Formula & Symmetry & System & Method & Remark & Result & lab value \\
\hline
chalcopyrite AGSe & No. 122 & - & DFT (r2SCAN) & - & hole mass (harmonic mean over directions) 0.245 m_e & - \\
Pb$_{4}$SnSe$_{4}$Te & No. 160 & - & LAK & doubtful & hole mass (harmonic mean over directions) 0.150 m_e & - \\
C$_{7}$H$_{4}$NiO$_{2}$S$_{7}$ & No. 15 & - & vdW-DF-cx & doubtful & hole mass (harmonic mean over directions) 4.175 m_e & - \\
MgCd$_{4}$Zn$_{3}$Te$_{8}$ & No. 156 & - & MS-B86bl & - & hole mass (harmonic mean over directions) 0.266 m_e & - \\
BaAuSeF & No. 129 & - & DFT (PBEsol) & - & hole mass (harmonic mean over directions) 0.421 m_e & - \\
C$_{13}$H$_{9}$BrN$_{2}$O$_{2}$Te & No. 14 & - & r2SCAN+D3(BJ)-ATM & doubtful & hole mass (harmonic mean over directions) 5.707 m_e & - \\
Ba$_{5}$TaSb$_{3}$O$_{15}$ & No. 156 & - & DFT (r2SCAN) & - & hole mass (harmonic mean over directions) 1.552 m_e & - \\
TlAsP2Te6 & P21 & - & TASK & - & hole mass (harmonic mean over directions) 0.701 m_e & - \\
YbAsO4 & I41/amd & -3% uniaxial strain along [001] & DFT (r2SCAN) & 4f levels left out & hole mass (harmonic mean over directions) 2.624 m_e; energy relative to the unstrained cell 11.35 meV/atom; uniaxial stress, positive in tension -9.597 GPa & - \\
Mg7Se5Te2 & R3m & +1% uniaxial strain along [11-20] & DFT (PBEsol) & - & hole mass (harmonic mean over directions) 0.511 m_e; energy relative to the unstrained cell 0.334 meV/atom; uniaxial stress, positive in tension 0.391 GPa & - \\
Sr$_{5}$Bi$_{2}$OTe & No. 123 & at 4.5 GPa & GLLB-SC & - & hole mass (harmonic mean over directions) 0.232 m_e & - \\
VCdI$_{4}$ & No. 12 & - & vdW-DF-C09 & - & hole mass (harmonic mean over directions) 1.768 m_e; largest spin moment on one atom 2.735 μB & - \\
K$_{2}$Na$_{2}$PoS & No. 129 & - & TASK & doubtful & hole mass (harmonic mean over directions) 0.941 m_e & - \\
YAlB$_{2}$O$_{6}$ & No. 148 & - & DFT (PBEsol) & doubtful & hole mass (harmonic mean over directions) 2.412 m_e & - \\
ordered Cd$_{0.75}$Zn$_{0.25}$Se & No. 215 & - & DFT (LDA) & - & hole mass (harmonic mean over directions) 0.122 m_e & - \\
C2Cl4N3P & Cmcm & -1% uniaxial strain along [001] & rVV10 & - & hole mass (harmonic mean over directions) 1.696 m_e; energy relative to the unstrained cell 0.237 meV/atom; uniaxial stress, positive in tension -0.413 GPa & - \\
Sn2SeTe & Pmn21 & - & rev-vdW-DF2 & doubtful: the gap is so narrow that the bands may be inverted & hole mass (harmonic mean over directions) 0.202 m_e & - \\
C$_{10}$H$_{10}$O$_{4}$S$_{2}$ & No. 2 & at 2 GPa & r2SCAN+D3(BJ) & - & hole mass (harmonic mean over directions) 1.281 m_e & - \\
TlAlF$_{6}$ & No. 148 & - & DFT (PBEsol) & doubtful: two programs disagree under PBEsol & hole mass (harmonic mean over directions) 2.805 m_e; Poisson's ratio (Hill average) 0.158 & - \\
CaSiF6 (calcium fluosilicate) & R-3 & - & DFT (LDA) & doubtful & hole mass (harmonic mean over directions) 9.033 m_e & - \\
HfGeO4 & Cmmm & - & DFT (LDA) & - & hole mass (harmonic mean over directions) 1.633 m_e & - \\
Sr$_{3}$NiN$_{2}$O & No. 123 & +1.5% biaxial strain parallel to (001) & DFT (PBEsol) & doubtful: the gap is so narrow that the bands may be inverted & hole mass (harmonic mean over directions) 0.832 m_e & - \\
CaHfN$_{2}$ & No. 141 & - & DFT (r2SCAN) & - & hole mass (harmonic mean over directions) 0.588 m_e & - \\
C4H6 & C2/m & -2.25% biaxial strain in the (001) plane, other dimensions held & r2SCAN+D3(BJ) & doubtful & hole mass (harmonic mean over directions) 1.196 m_e & - \\
ordered Mg$_{0.4}$Hg$_{0.6}$Te & No. 119 & +1.6% biaxial strain parallel to (001) & DFT (r2SCAN) & - & hole mass (harmonic mean over directions) 0.178 m_e; energy relative to the unstrained cell 2.056 meV/atom; mean in-plane stress, positive in tension 0.586 GPa & - \\
C16H6S6 & C2/c & at 3 GPa & rVV10 & - & hole mass (harmonic mean over directions) 0.971 m_e & - \\
RbLiHgSe$_{2}$ & No. 119 & - & DFT (r2SCAN) & - & hole mass (harmonic mean over directions) 0.389 m_e; shear modulus (Hill average) 12.52 GPa; Young's modulus (Hill average) 32.07 GPa; elastic constant C11 55.86 GPa; elastic constant C12 8.74 GPa & - \\
β-tin monoselenide & - & +2% strain along the [001] axis, no transverse cell relaxation & rev-vdW-DF2 & - & hole mass (harmonic mean over directions) 0.086 m_e; energy relative to the unstrained cell 2.407 meV/atom; uniaxial stress, positive in tension 1.457 GPa & unstrained SnSe (orthorhombic, Pnma): hole mass = 0.15 m_e (density-of-states) \\
potassium hydrogen sulfide (KHS) & No. 26 & - & DFT (PBEsol) & doubtful & hole mass (harmonic mean over directions) 4.197 m_e & - \\
Pb$_{2}$Sc$_{2}$O$_{5}$ & No. 123 & constrained to the Ba$_{2}$Sc$_{2}$O$_{5}$ lattice & mBEEF & - & hole mass (harmonic mean over directions) 0.829 m_e & - \\
PbCd$_{3}$S$_{4}$ & No. 6 & +1.5% biaxial strain parallel to (001) & LAK & - & hole mass (harmonic mean over directions) 0.908 m_e; energy relative to the unstrained cell 2.401 meV/atom; mean in-plane stress, positive in tension 0.857 GPa & - \\
LiCuS & No. 62 & - & DFT (PBEsol) & - & hole mass (harmonic mean over directions) 0.851 m_e & - \\